Simulation summary

LuAsO4 (I41/amd) was studied in DFT (r2SCAN), where its r2SCAN Boltzmann-transport lattice thermal conductivity κl along the best-conducting direction at room temperature equals 12.46 W/(m K).

Within DFT (r2SCAN), trigonal Ti₆Ga₂N (P3̄m1) is found to have an incompressibility of 138 GPa.

Ca4Ag2O7 (P21/c) was studied in Boltzmann equation in r²SCAN+U, where its mode-averaged phonon linewidth normalized by frequency at room temperature in r2SCAN with a Hubbard U correction equals 21.6 %.

cubic Ca₆HfO₈ (Fm3̄m) was studied in hybrid DFT (HSE06), where its κph at 600 K along the most thermally conductive direction, from the BTE at the HSE06 level equals 3.43 W/(m K).

Within DD-r²SCANH with spin-orbit coupling, tetragonal Be₅Te₃Se₂ (I4̄m2) is found to have a calculated band gap of 2.80 eV.

Within G0W0@r²SCAN, MgAu2 (I4/mmm) is found to have a G0W0 quasiparticle lifetime of electrons 2 eV above the Fermi level of 10.6 fs, an electron inelastic mean free path λ at 2 eV in the G0W0 approximation of 14.3 nm, an electron inelastic mean free path λ at 5 eV in the G0W0 approximation of 4.2 nm, an inelastic lifetime τ of 2 eV holes in the G0W0 approximation of 12.1 fs and an inelastic scattering length of holes at 2 eV in the G0W0 approximation of 9.6 nm.

Within DFT (r2SCAN), orthorhombic Ba₇TiN₆ (Pbcn) is found to have a calculated band gap of 1.60 eV.

trigonal Ti₃Ni₄Al₂ (P3̄m1) was studied in phonons alone in r²SCAN, at 300 K, where its electron λ_mfp (300 K, r2SCAN) equals 1.9 nm.

tetragonal Ta₃Se₂ (I4/mmm) was studied in optB86b-vdW, where its total magnetic moment per atom equals 0.00 μ_B/atom.

Within Boltzmann equation in the hybrid HSE06, orthorhombic Ba₂Cu₃O₅ (Cmmm) (remark: without scattering by spins) is found to have a κL anisotropy (max/min) at room temperature from the HSE06 phonon BTE of 2.15, a smallest eigenvalue of κ_lat (HSE06, phonon BTE, T = 300 K) of 3.15 W/(m K), an average κL at room temperature (HSE06, BTE) of 5.00 W/(m K) and an isotropically averaged κph for 50 nm grains at room temperature at the HSE06 level of 3.2 W/(m K).

The (110) surface of cubic ScRhGa₃ (Pm3̄m) was studied in DFT (r2SCAN), where its surface energy γ equals 1.25 J/m2.

Within r²SCAN+rVV10, Ba2Mn2As2O (P63/mmc) is found to have a shear modulus G of 34 GPa and a modulus of elasticity of 85 GPa.

Within DFT (r2SCAN), Gd2Co7B3 (P6/mmm) is found to have a formation energy of -0.29 eV per atom.

In the lab, YCrO3 (Pnma) shows a density of 5.746 g/cm³ (perovskite, from unit-cell volume). Within r²SCAN+U, orthorhombic YCrO₃ (Pnma) is found to have a theoretical density of 5.73 g/cm³ and a formation energy with respect to competing phases of -59 meV/atom.

Within Boltzmann equation in r²SCAN+rVV10, with Ca's mass set to 87.6, CaGaGeH (P3m1) (temperature: 300, grain: 20, mass of: Ca, mass: 87.6) is found to have an average lattice thermal conductivity at room temperature (BTE, r2SCAN) with the atomic mass of one element changed of 6.75 W/(m K), a largest principal value of the r2SCAN BTE lattice thermal conductivity tensor at room temperature with the mass of one element artificially altered of 7.47 W/(m K), a minimum over directions of the lattice thermal conductivity κl at room temperature from r2SCAN Boltzmann transport with mass substitution on one element of 5.29 W/(m K), a ratio of κph along the most conductive direction to that along the least conductive at room temperature with one element assigned a different mass (Boltzmann transport, r²SCAN meta-GGA) of 1.41, a mean phonon thermal conductivity of the isotopically pure crystal at room temperature from the Boltzmann transport equation in r2SCAN, with the mass of one element altered of 7.03 W/(m K) and a mean relative phonon linewidth at room temperature (BTE, r2SCAN, one element's mass changed) of 1.18 %.

tetragonal Ba₃Mo₂O₇ (I4/mmm) was studied in r²SCAN+U, where its theoretical density equals 6.60 g/cm³ and its formation energy with respect to competing phases equals 20 meV/atom.

tetragonal Hg₄CdTeSe₄ (I4̄m2) was studied in Boltzmann equation in r²SCAN, where its mean phonon Γ/ω (r2SCAN, 300 K) equals 9.5 %.

Within DFT (r2SCAN), monoclinic NaNb₅Se₈ (C2/m) is found to have an atomic volume of 20.9 Å3/atom.

Within G0W0@r²SCAN (with r²SCAN's spin-orbit coupling added), La2ReO5 (I4/m) is found to have a smallest direct bandgap in single-shot GW (G₀W₀) with spin–orbit effects of 2.30 eV and a calculated difference between the direct and fundamental band gaps (G0W0+SOC) of 0.00 eV.

orthorhombic Ba₂YInTe₅ (Cmc2₁) (gap: HSE06, wavelength: 750, thickness: 500) was studied in an independent-particle absorption spectrum (r²SCAN, shifted to HSE06's gap), where its calculated optical absorption edge minus bandgap equals 0.10 eV, its index of refraction n for 750 nm light equals 2.96 and its birefringence at 750 nm equals 0.224.

Within hybrid DFT (HSE06), Cd2Ge2AsP3 (C2) is found to have an atomic volume of 23.1 Å3/atom.

Within DFT (PBEsol), hexagonal ScMoSi (P6̄2m) is found to have a total magnetic moment per atom of 0.00 μ_B/atom.

Within Boltzmann equation in r²SCAN, monoclinic In₂Ti₂O₇ (C2/m) is found to have a proportion of κL due to wave-like phonon tunnelling at room temperature (Boltzmann equation, r2SCAN) of 6.47 %, a max-to-min anisotropy ratio of the phonon thermal conductivity at room temperature from r²SCAN BTE calculations of 1.12, a smallest principal value of the lattice thermal conductivity tensor at room temperature calculated with the r²SCAN functional of 5.81 W/(m K), a mean fractional phonon linewidth at room temperature from r²SCAN Boltzmann transport calculations of 3.15 % and a BTE-calculated mean phonon thermal conductivity κph at room temperature using the r²SCAN functional of 6.13 W/(m K).

Within phonons alone in r²SCAN, at 300 K, cubic Ho₄Rh₇Ge₆ (Im3̄m) is found to have an electron λ_mfp (300 K, r2SCAN) of 5.0 nm.